First-principles data

Task: estimate the r2SCAN+rVV10 result for polar orthorhombic (Pca21) ZrO2 with La on 3.12% of the cation sites and F on 1.56% of the anion sites (stress-free, one quasi-random Zr31LaO63F cell) (remark: not checked against measurements).
Answer: mean optical permittivity 5.01

Task: estimate the r2SCAN+rVV10 result for polar orthorhombic (Pca21) Hf0.5Zr0.5O2 with Sc on 6.25% of the cation sites and Ta on 6.25% of the cation sites (stress-free, one quasi-random Hf14Zr14Sc2Ta2O64 cell) (remark: not checked against measurements).
Answer: mean optical permittivity 4.94

Task: estimate the r2SCAN+rVV10 result for tetragonal (P42/nmc) Hf0.5Zr0.5O2 with Ge on 9.38% of the cation sites (stress-free, one quasi-random Zr15Hf14Ge3O64 cell) (remark: not checked against measurements; the tetragonal cell is distorted, and is tetragonal only on average).
Answer: mean optical permittivity 4.83

Task: estimate the r2SCAN+rVV10 result for monoclinic Hf0.5Zr0.5O2 of space group P21/c doped with Y (3.12% of cation sites) and Gd (3.12% of cation sites), compensated by vacancies on 1.56% of O sites (zero external stress, random alloy modelled by one Hf15Zr15YGdO63 SQS) (remark: not checked against measurements).
Answer: mean optical permittivity 4.65

Q: What does LDA give for t-phase ZrO2 (P42/nmc) with 12.5% Nd (cation-site basis) and 3.12% compensating O vacancies (O-site basis) (zero external stress, random alloy modelled by one Zr28Nd4O62 SQS) (remark: not checked against measurements)?
A: The mean optical permittivity is 5.45.

Q: What does r2SCAN give for t-phase Hf0.25Zr0.75O2 (P42/nmc) with 12.5% Y (cation-site basis) and 3.12% compensating O vacancies (O-site basis) (zero external stress, random alloy modelled by one Zr21Hf7Y4O62 SQS) (remark: not checked against measurements; the tetragonal cell is distorted, and is tetragonal only on average)?
A: The mean optical permittivity is 4.84.

Q: What does LDA give for HfO2 (polar orthorhombic Pca2₁) doped with Nd on 18.8% of the cation sublattice and charge-balanced by vacancies on 4.69% of O sites (zero external stress, random alloy modelled by one Hf26Nd6O61 SQS) (remark: not checked against measurements; the polar phase is strongly distorted)?
A: The mean optical permittivity is 5.01.

Q: What does LDA give for tetragonal (P42/nmc) Hf0.5Zr0.5O2 with Ba on 3.12% of the cation sites and compensating vacancies on 1.56% of the O sites (clamped to the polar phase's (001) plane at -3% biaxial strain, in its own lowest orientation, one quasi-random Zr16Hf15BaO63 cell) (remark: not checked against measurements; the tetragonal cell is distorted, and is tetragonal only on average)?
A: The mean optical permittivity is 5.32.

Q: What does HSE06 give for t-phase Hf0.5Zr0.5O2 (P42/nmc) with 18.8% Gd (cation-site basis) and 4.69% compensating O vacancies (O-site basis) (zero external stress, random alloy modelled by one Hf13Zr13Gd6O61 SQS) (remark: not checked against measurements; the tetragonal cell is distorted, and is tetragonal only on average; nearer to cubic than to tetragonal)?
A: The mean optical permittivity is 4.43.

Task: estimate the LDA result for t-Hf0.25Zr0.75O2 (space group P42/nmc) with uncompensated vacancies on 4.69% of the O sublattice (zero external stress, random alloy modelled by one Zr24Hf8O61 SQS) (remark: not checked against measurements).
Answer: mean optical permittivity 6.63

Task: estimate the r2SCAN+rVV10 result for t-phase Hf0.5Zr0.5O2 (P42/nmc) with 3.12% Be (cation-site basis) and 1.56% compensating O vacancies (O-site basis) (on a (111) polar-phase template at +2% epitaxial strain, in its own energetically favored orientation, one Zr16Hf15BeO63 quasirandom configuration) (remark: not checked against measurements; the tetragonal cell is distorted, and is tetragonal only on average).
Answer: mean optical permittivity 4.81

Task: estimate the r2SCAN+rVV10 result for ZrO2 (polar orthorhombic Pca2₁) doped with Mn on 9.38% of the cation sublattice and charge-balanced by vacancies on 4.69% of O sites (zero external stress, random alloy modelled by one Zr29Mn3O61 SQS) (remark: not checked against measurements; a more distorted form of the stress-free polar phase is lower).
Answer: mean optical permittivity 5.01

Task: estimate the PBEsol result for monoclinic (P21/c) Hf0.5Zr0.5O2 with Al on 6.25% of the cation sites, Ga on 6.25% of the cation sites and compensating vacancies on 3.12% of the O sites (stress-free, one quasi-random Hf14Zr14Al2Ga2O62 cell) (remark: not checked against measurements).
Answer: mean optical permittivity 4.94

Task: estimate the PBEsol result for tetragonal (P42/nmc) HfO2 with Sc on 9.38% of the cation sites and P on 9.38% of the cation sites (stress-free, one quasi-random Hf26Sc3P3O64 cell) (remark: not checked against measurements; the tetragonal cell is distorted, and is tetragonal only on average; the cell is held, and may deform if free).
Answer: mean optical permittivity 4.91

Task: estimate the HSE06 result for (Gd, Nb) co-doped monoclinic HfO2 (P21/c) with 6.25% Gd and 6.25% Nb on the cation sites (zero external stress, random alloy modelled by one Hf28Gd2Nb2O64 SQS) (remark: not checked against measurements).
Answer: mean optical permittivity 4.34

Q: What does LDA give for t-phase ZrO2 (space group P42/nmc) with 6.25 cation% La and 6.25 cation% Nb (on a (001) polar-phase template at 0% epitaxial strain, in its own energetically favored orientation, one Zr28La2Nb2O64 quasirandom configuration) (remark: not checked against measurements)?
A: The mean optical permittivity is 5.59.